Computed values

Formula & Symmetry & System & Functional & Remark & Result \\
\hline
hexagonal GaN & - & Ge–vacancy defect pair (Ge$_{\mathrm{Ga}}$–v$_{\mathrm{Ga}}$), charge 0, spin 1, about C1 symmetry, nucleus: Ga with 4 N at 1.92 to 1.97 Å, 4.76 Å from the atom with the most spin & HSE06 & the isotropic part lacks core polarization & A$_{iso}$(⁶⁹Ga) -51.8 MHz; anisotropic part (A∥ − a$_{iso}$)/2 of the ⁶⁹Ga hyperfine interaction 0.52 MHz \\
clean (111) surface of copper & - & reaction [C5H7O2]* + HfCp2Cl2 → Cl* + [C5H7O2]Hf(C5H5)2Cl* (HfCp2Cl2 = dichlorobis(cyclopentadienyl)hafnium) at a full inhibitor layer of acetylacetone (enol) (bound by Hacac → C5H7O2* + ½ H2; 2.7 per nm²), A = 1.48 nm², P = 10 Pa & transition-state theory on rev-vdW-DF2//r²SCAN+rVV10 & not checked against measurements; a higher saddle may lie on the way; an unconfirmed saddle; with estimated vibrations & Arrhenius activation energy E$_a$ with the adsorbed state as initial state, T = 250 °C 0.84 eV; log10(k/s⁻¹) from the adsorbed state at 250 °C 4.5; log₁₀ of the forward reaction rate per surface site (s⁻¹) at 250 °C, back reaction ignored -3.8 \\
(2×2)-O/Ru(0001) (0.25 ML, hcp hollow) & - & C atom (bonded to 2 H, N and C; one of 2 alike) of intact adsorbed SiMe3(NEt2), surface coverage 0.99 nm⁻² & PBEsol ΔSCF on r²SCAN+rVV10 geometries & its lab check passed, but had no case like this & binding energy of the C 1s photoemission line (zero at the Fermi level, calibrated using one measured line) 285.23 eV \\
gas-phase reaction WF6 + cyclo[OSiH2OSiH2OSiH2OSiH2] → W(OSiH2OSiH2OSiH2OSiH2F)F5 & - & second reactant: a molecular model of a siloxane ring of four Si; surface modeled: silica & transition-state theory with Eckart tunneling on r²SCAN-D4//ωB97X-D3(BJ) & not checked against measurements; part of the path wasn't followed, so the barrier may be higher & log10 of the high-pressure-limit rate constant (cm³ molecule⁻¹ s⁻¹) at 100 °C -26.6; log10 of the high-pressure-limit rate constant (cm³ molecule⁻¹ s⁻¹) at 200 °C -24.3; log10 of the high-pressure-limit rate constant (cm³ molecule⁻¹ s⁻¹) at 300 °C -22.7; log10 of the high-pressure-limit rate constant (cm³ molecule⁻¹ s⁻¹) at 400 °C -21.6 \\
hydroxylated m-HfO$_2$(-111) surface (OH coverage: 2.3 nm⁻² terminal, 2.3 nm⁻² bridging) & - & band of the antisymmetric C-H stretch of CH3 bonded to N (the lower in wavenumber of 2 such; one mode per cell) at the reacting site after the step O-H* + SiMe2(NMe2)2 → O-SiMe2(NMe2)* + HNMe2, slab model with a cell area of 1.3 nm² & r²SCAN+rVV10 & such values missed their lab check in r2SCAN+rVV10; the product may have lower forms & wave number (harmonic) 3047 cm⁻¹; Morse-corrected vibrational frequency 2922 cm⁻¹; harmonic frequency of the deuterated isotopologue (D replacing H) 2257 cm⁻¹ \\
amorphous SiO2 with 4.1 OH per nm² & - & reaction O-H* + SiH3Cl → O-SiH2Cl* + H2, 1.45 nm² cell & HSE06-D3(BJ)//r²SCAN+rVV10 & r2SCAN+rVV10 missed its lab check on barriers; one patch of a glass that a learned potential made; the slab has a lower form & activation energy E$_a$ referenced to the adsorbed state 1.25 eV; ΔE‡ relative to the separated reactants 0.61 eV \\
bare Ge(001) slab with the (2×1) reconstruction & - & band of the Si-H stretch of SiH3 bonded to Si (the lower in wavenumber of 2 such; one mode per cell) at the reacting site after the step Si2H6(g) → Si2H5* + H* (at neighbouring atoms of two dimers in one row (bare Ge and bare Ge)), slab model with a cell area of 2.6 nm² & rev-vdW-DF2 & not checked against measurements; the product may have lower forms & IR intensity per cell with the field normal to the surface 12 km/mol \\
antipolar orthorhombic (Pbca) HfO2 with Si on 6.25% of the cation sites, with the dopants filling adjacent cation planes in turn, normal to the polar phase's c axis & - & Hf$_{30}$Si$_2$O$_{64}$ cell at its equilibrium lattice parameters & LDA & not checked against measurements & smallest pseudocubic lattice constant 4.940 Å; intermediate pseudocubic lattice parameter 4.995 Å; longest cell edge in the pseudocubic setting 5.187 Å \\
IrSi & #62 & V_Ir–O complex, O with 2 Si and 1 Ir neighbors, incl. vacancy formation, μ_O from H$_2$O with H$_2$ released, μ_Ir from pure Ir & RPBE on rescaled r²SCAN geometries & not checked against measurements & heat of solution without zero-point correction 2.33 eV; solution energy including r2SCAN zero-point energy 2.13 eV \\
aqueous Si–N bond cleavage in Si(NH$_2$)$_2$(OH)-NHSiH$_3$ (Si3N4 cluster model) by H2O with the assistance of NH$_3$ & - & plus 3 explicit H2O, etchant conc. 1 M, proceeding associatively & LC-ωPBE-D3(BJ)/SMD//B3LYP-D4 & this method missed its lab check; ωB97M-V's Si-N barriers are far below those from measured etch rates & overall free-energy barrier ΔG‡ (25 °C, largest climb from the reactants or any earlier minimum) 52.8 kJ mol⁻¹; log10 k (Eyring, per bond, k in s⁻¹, 25 °C, 1 M etchant) 3.5 \\
silicon nitride wet-etch step in which aqueous H$_3$O⁺ breaks the Si-N bond of the model cluster Si(NHSiH$_3$)(NH$_2$)$_2$-NH$_2$ by acid hydrolysis & - & 3 additional explicit water molecules, 1 M etchant, associative pathway, not the lowest path found & ωB97M-V/SMD//B3LYP-D4 & this method missed its lab check; ωB97M-V's Si-N barriers are far below those from measured etch rates & overall free-energy barrier ΔG‡ (25 °C, largest climb from the reactants or any earlier minimum) 33.4 kJ mol⁻¹ \\
gas-phase reaction La(allyl)3 → La(allyl)2 + allyl & - & - & ωB97M(2)//PBE0-D3(BJ) & not checked against measurements & bond dissociation enthalpy at 298 K 298.9 kJ mol⁻¹ \\
two-atom system of uncharged P and Xe in free space & - & ΔE = E$_{pair}$ − ΣE_atom, lowest electronic state identified & scalar-relativistic LDA & not checked against measurements & E$_{int}$ at R = 0.25 Å 8474.3 eV; E$_{int}$ at R = 0.3 Å 5652.4 eV; E$_{int}$ at R = 0.35 Å 3859.8 eV; E$_{int}$ at R = 0.4 Å 2705.5 eV; E$_{int}$ at R = 0.45 Å 1963.6 eV; E$_{int}$ at R = 0.5 Å 1471.6 eV \\
amorphous 1:3:6 indium-gallium-zinc oxide & - & Ga atom (neighbours O at 1.86, 1.89 and 1.90 Å; nearest metal Ga at 2.65 Å; 1.73 Å from the defect) at an O vacancy holding one H (charge 0; as H on metal; the missing O was bonded to 1 In, 2 Ga and 1 Zn; nearest metals Ga at 1.7 Å, Ga at 1.9 Å, Zn at 1.9 Å, In at 2.6 Å and Ga at 3.2 Å) & r²SCAN & not checked against measurements; a learned potential made the glass; this method's Ga and In couplings were 30 to 70% too small in two measured radicals; the isotropic part lacks core polarization; this form is never the stable one in HSE06 & isotropic hyperfine parameter for ⁶⁹Ga 1331 MHz; smallest-magnitude principal value of the ⁶⁹Ga hyperfine tensor 1282 MHz; principal value of A(⁶⁹Ga) with the second-largest magnitude 1283 MHz; largest-magnitude ⁶⁹Ga A-tensor principal component 1426 MHz \\
hexafluoroacetylacetone (enol) adsorbed on 4H-SiC(0001), with one OH on each top Si atom & - & non-dissociative adsorption, θ = 1.02 nm⁻² & HSE06-D3//r²SCAN+rVV10 & not checked against measurements; an idealized termination & adsorption energy, defined as E(adsorbate/surface) − E(surface) − E(free adsorbate) -0.53 eV \\
Ir & #225 & C interstitial defect (C$_{\mathrm{i}}$), ground-state site, C–Ir coordination number 6, carbon uptake from CH$_4$ with H$_2$ evolution & r²SCAN+rVV10 on rescaled r²SCAN geometries & the same calculation in r2SCAN missed its lab check on heats of solution & heat of solution without zero-point correction 4.04 eV; solution energy including r2SCAN zero-point energy 3.48 eV \\
bare cubic TaN(100), distorted & - & reaction MoF6 → MoF5* + F*, A = 1.54 nm², P = 10 Pa & transition-state theory on rev-vdW-DF2//r²SCAN+rVV10 & this method missed its lab check on sticking probabilities; a lower path may exist; a structure isn't fully relaxed; its electronic state is in doubt; the ideal slab's distortion is peculiar to this cell & log10 of the site-normalized net reaction rate in s⁻¹ at 150 °C, with competing channels neglected 4.2; log10 of the site-normalized net reaction rate in s⁻¹ at 250 °C, with competing channels neglected 4.2; log10 of the site-normalized net reaction rate in s⁻¹ at 350 °C, with competing channels neglected 4.2; log10 of the site-normalized net reaction rate in s⁻¹ at 450 °C, with competing channels neglected 4.1 \\
amorphous form of InGaZnO$_4$ & - & O atom (bonded to 3 Ga; 3.84 Å from the defect) at an O vacancy holding one H (charge +1; as H on metal; the missing O was bonded to 3 In and 1 Ga; nearest metals In at 2.2 Å, Ga at 2.3 Å, In at 2.3 Å, In at 2.7 Å and Ga at 3.6 Å) & r²SCAN & not checked against measurements; a learned potential made the glass; without the cell's charged background, about 0.2 eV higher per unit of positive charge; with the core hole its sign may differ & initial-state O 1s core-level binding energy shift relative to the O average in the defect-free film 0.71 eV; initial-state O 1s core-level shift (CLS) from the same atom's binding energy in the pristine structure -0.02 eV \\
MgO:Be (rock salt, 1 Be_Mg in 16 f.u.) & - & (001) film clamped to the lattice of NbN, space group Cm, pseudocubic axes a ≤ b & LDA & the same calculation in r2SCAN+rVV10 missed its lab check; r2SCAN+rVV10 missed a lab check of how strain shifts anatase's soft mode & soft-mode frequency ω$_s$ in the a direction 227 cm⁻¹; soft-mode frequency along the b axis 227 cm⁻¹; frequency of the c-polarised soft phonon 531 cm⁻¹; proportion of the ionic dielectric response along a arising from the soft phonon 0.10; relative contribution of the soft mode to the lattice dielectric constant along b 0.10; fractional soft-mode contribution to ε$_{ion}$ along c 0.19 \\
B-Ta2O5 & C2/c & Sr on Ta's site & HSE06 & - & d$_{NN}$(Sr–O) at q = +3 2.29 Å; Sr displacement from the ideal lattice site, charge state +3 0.42 Å; d$_{NN}$(Sr–O) at q = +1 2.27 Å; Sr displacement from the ideal lattice site, charge state +1 0.44 Å; d$_{NN}$(Sr–O) at q = -1 2.30 Å; Sr displacement from the ideal lattice site, charge state -1 0.46 Å \\
Si-doped wurtzite Al$_{0.75}$Sc$_{0.25}$N with Si on 6.25% of cation sites and charge-compensating vacancies on 2.08% of cation sites & - & (0001) film, -2% biaxial strain, one Al$_{32}$Sc$_{12}$Si$_3$N$_{48}$ SQS, single-domain & r²SCAN & not checked against measurements & stress-form piezoelectric constant (e33) 1.61 C/m²; stress-form piezoelectric constant (e31) -0.66 C/m²; stress-form piezoelectric constant (e15) -0.43 C/m²; e$_{31}$,eff of a substrate-clamped thin film -1.32 C/m² \\
Al$_2$Cu & #140 & Pd diffusion by exchange with a vacancy, replacing aluminum, with an aluminum-site vacancy as its partner & optB86b-vdW on r²SCAN geometries & not checked against measurements & solute–vacancy binding enthalpy at 0 K (positive when the pair is bound) 0.14 eV \\
gaseous benzenethiol (PhSH) & - & C atom (bonded to H and 2 C; C-C 1.39 Å; the lower in binding energy of 2 such), isolated-molecule calculation & r²SCAN on r²SCAN+rVV10 geometries & - & Bader charge on C in the ground state 0.05 e; Bader atomic charge q(C) in the core-hole final state, hole charge counted -1.25 e \\
diamond cubic Si & Fd-3m & interstitial H, charge 0, spin 1/2, about D3d symmetry, nucleus: Si with 4 Si at 2.35 to 2.36 Å, 4.15 Å from the atom with the most spin, mean of 6 alike & DD-PBE0 on HSE06 geometries & this charge is never the stable one; probably depends on the cell's size; the isotropic part lacks core polarization & ²⁹Si isotropic hyperfine coupling constant -6.64 MHz; A$_{dip}$(²⁹Si) (A∥ = A$_{iso}$ + 2A_dip) -0.06 MHz \\